{"formula": "iron arsenide (FeAs)", "sg": "P63/mmc", "xc": "PBEsol", "remark": "not the ground state", "lowest optical phonon at the zone centre (negative if imaginary) [cm⁻¹]": 181.8}
{"formula": "SiCO4", "sg": "P21", "xc": "PBEsol", "lowest optical phonon at the zone centre (negative if imaginary) [cm⁻¹]": 130.8, "mean electronic relative permittivity": 2.890}
{"formula": "PbZnTe2", "case": "two-dimensional crystal", "xc": "AM05", "lowest optical phonon at the zone centre (negative if imaginary) [cm⁻¹]": 19.47}
{"formula": "anatase TiO2", "sg": "I41/amd", "case": "+2% uniaxial strain along [001], other dimensions held", "xc": "rigid-ion Morse (force field)", "lowest optical phonon at the zone centre (negative if imaginary) [cm⁻¹]": 236.9}
{"formula": "Ba2LaNbO6", "sg": "C2/m", "case": "-1.2% biaxial strain in the (001) plane", "xc": "r2SCAN", "lowest optical phonon at the zone centre (negative if imaginary) [cm⁻¹]": 76.25}
{"formula": "Ba2LiAlO4", "sg": "P4/mmm", "xc": "SevenNet-0 (machine-learned potential)", "lowest optical phonon at the zone centre (negative if imaginary) [cm⁻¹]": 84.37}
{"formula": "D022 titanium trialuminide", "xc": "PET-OMAD-S (machine-learned potential)", "lowest optical phonon at the zone centre (negative if imaginary) [cm⁻¹]": 200.6}
{"formula": "Ag5PS4Cl2", "sg": "Amm2", "case": "+0.8% biaxial strain in the (010) plane", "xc": "PBE", "lowest optical phonon at the zone centre (negative if imaginary) [cm⁻¹]": 17.84, "mean electronic relative permittivity": 6.202, "long-wavelength refractive index (mean over directions)": 2.490}
{"formula": "BiAlO3", "sg": "R3m", "xc": "PBE+D3(BJ)", "lowest optical phonon at the zone centre (negative if imaginary) [cm⁻¹]": 107.2, "mean electronic relative permittivity": 6.054, "long-wavelength refractive index (mean over directions)": 2.460, "birefringence (extraordinary less ordinary index)": -0.104}
{"formula": "ZrTiO4", "sg": "I-4m2", "case": "-3% biaxial strain in the (001) plane, other dimensions held", "xc": "rigid-ion Morse (force field)", "lowest optical phonon at the zone centre (negative if imaginary) [cm⁻¹]": 228.0}
{"formula": "LiInHf2O6", "sg": "Pmm2", "xc": "MACE-MPA-0 (machine-learned potential)", "lowest optical phonon at the zone centre (negative if imaginary) [cm⁻¹]": -131.3}
{"formula": "Ga3AlAs2Sb2", "sg": "Pmm2", "xc": "PET-OMAD-S (machine-learned potential)", "lowest optical phonon at the zone centre (negative if imaginary) [cm⁻¹]": 53.02}
{"formula": "Cs2LiBiCl6", "sg": "P4/mmm", "xc": "PBEsol", "remark": "doubtful", "lowest optical phonon at the zone centre (negative if imaginary) [cm⁻¹]": -41.50}
{"formula": "ordered GaP0.5Sb0.5", "sg": "R-3m", "case": "same cell size and shape as In2PSb", "xc": "PET-OMat-S (machine-learned potential)", "lowest optical phonon at the zone centre (negative if imaginary) [cm⁻¹]": -41.72}
{"formula": "ordered Cs0.5K0.5Cl", "sg": "R-3m", "case": "+1% (0001) biaxial strain, out-of-plane dimension fixed", "xc": "PBEsol", "lowest optical phonon at the zone centre (negative if imaginary) [cm⁻¹]": 65.96, "mean electronic relative permittivity": 2.447, "long-wavelength refractive index (mean over directions)": 1.564, "birefringence (extraordinary less ordinary index)": 0.003}
{"formula": "FeCo6Ni", "sg": "Pm", "xc": "PET-OMat-S (machine-learned potential)", "lowest optical phonon at the zone centre (negative if imaginary) [cm⁻¹]": 100.0}
{"formula": "HgZn2In", "sg": "F-43m", "xc": "LDA", "lowest optical phonon at the zone centre (negative if imaginary) [cm⁻¹]": 54.57}
{"formula": "Cd3HgSe3Te", "sg": "P3m1", "xc": "r2SCAN", "lowest optical phonon at the zone centre (negative if imaginary) [cm⁻¹]": 19.45}
{"formula": "LaYAl2O6", "sg": "P-3m1", "xc": "PBEsol", "lowest optical phonon at the zone centre (negative if imaginary) [cm⁻¹]": 100.7}
{"formula": "magnesium metasilicate (MgSiO3)", "sg": "C2/m", "case": "+1.5% strain applied along the [010] axis", "xc": "rigid-ion Morse (force field)", "lowest optical phonon at the zone centre (negative if imaginary) [cm⁻¹]": 154.9}
{"formula": "KAg2Cl3", "sg": "Immm", "case": "same cell size and shape as KNa2Cl3", "xc": "LDA", "lowest optical phonon at the zone centre (negative if imaginary) [cm⁻¹]": -67.02}
{"formula": "La2ScAlO6", "sg": "R-3", "case": "+0.8% isotropic strain within the (0001) plane", "xc": "PBEsol", "lowest optical phonon at the zone centre (negative if imaginary) [cm⁻¹]": 43.10, "mean electronic relative permittivity": 4.973, "long-wavelength refractive index (mean over directions)": 2.230, "birefringence (extraordinary less ordinary index)": -0.078}
{"formula": "Li3PS2Se2", "sg": "Fmm2", "xc": "r2SCAN", "lowest optical phonon at the zone centre (negative if imaginary) [cm⁻¹]": 39.07}
{"formula": "GaBCO", "case": "two-dimensional crystal", "xc": "PBEsol", "lowest optical phonon at the zone centre (negative if imaginary) [cm⁻¹]": 119.5}
{"formula": "Ga2AlAs3", "sg": "Imm2", "case": "+0.8% strain applied along the [010] axis", "xc": "GFN1-xTB (tight binding)", "lowest optical phonon at the zone centre (negative if imaginary) [cm⁻¹]": 61.36}
{"formula": "ordered Si0.5Ge0.25Sn0.25", "sg": "P-4m2", "case": "+1% isotropic strain within the (001) plane", "xc": "PET-MAD-S 1.6 (machine-learned potential)", "lowest optical phonon at the zone centre (negative if imaginary) [cm⁻¹]": 88.44}
{"formula": "CuAu-ordered GaAs0.5Sb0.5", "sg": "P-4m2", "xc": "r2SCAN", "lowest optical phonon at the zone centre (negative if imaginary) [cm⁻¹]": 67.30}
{"formula": "NbW2RuO8", "sg": "Cmmm", "xc": "PET-OMat-S (machine-learned potential)", "remark": "doubtful: it relaxed to a cell whose proportions differ from the given one's by over 8%", "lowest optical phonon at the zone centre (negative if imaginary) [cm⁻¹]": -83.52}
{"formula": "BiInSe3", "case": "two-dimensional crystal", "xc": "r2SCAN", "lowest optical phonon at the zone centre (negative if imaginary) [cm⁻¹]": 28.24}
{"formula": "ordered Sr0.5Ca0.5F2", "sg": "R-3m", "case": "+3% (0001) biaxial strain, out-of-plane dimension fixed", "xc": "PBEsol", "lowest optical phonon at the zone centre (negative if imaginary) [cm⁻¹]": 106.6}
{"formula": "YGaN2", "sg": "I41/amd", "xc": "PBE", "lowest optical phonon at the zone centre (negative if imaginary) [cm⁻¹]": -236.4}
{"formula": "Rb2MoCl6", "sg": "Fm-3m", "xc": "PBE", "lowest optical phonon at the zone centre (negative if imaginary) [cm⁻¹]": 30.71}